First-principles data

EAM (force field) predicts that AlNi2Pt3 (space group Cmmm) has a bulk modulus of 202 GPa.